α-quartz SiO₂(0001) surface with 9.7 F atoms/nm², etch step (*O)2SiF2 + HF(g) + H2O(g) → (*O)SiF3 + *OH + H2O(g) (HF breaking the Si-O back bond, with H2O as the proton's relay), in-plane cell area of 1.44 nm²
functional: rev-vdW-DF2//r2SCAN+rVV10
remark: not checked against measurements
co-adsorption energy of the two reactant molecules (negative if bound): -0.73 eV
ΔE_rxn (separated reactants → separated products, best site found): -0.32 eV
ΔE_rxn from isolated reactants to adsorbed products (before desorption): -0.51 eV

β-Si₃N₄(101̄0) with surface group densities of 4.5 nm⁻² for NH₂ and 4.5 nm⁻² for NH, etch step (*N)3Si(NH2) + HF(g) + H2O(g) → (*N)3SiF + H2O(g) + NH3(g) (HF replacing NH2, with H2O as the proton's relay), in-plane cell area of 1.32 nm²
functional: HSE06-D3(BJ)//r2SCAN+rVV10
remark: not checked against measurements; a proton is already shared or passed in the adsorbed state
co-adsorption energy of the two reactant molecules (negative if bound): -1.70 eV

GaN(0001) with 75 % F coverage relative to top-layer Ga, etch step *GaF2 + *N + HF(g) + H2O(g) → *GaF2-F + *N-H + H2O(g), where F is shared with Ga (HF splitting its H-F bond over GaF2 and N, with H2O as the proton's relay), cell area 1.05 nm²
functional: rev-vdW-DF2//r2SCAN+rVV10
remark: not checked against measurements; the polar slab has an unscreened field
co-adsorption energy of both molecules before reaction (negative if bound): -2.77 eV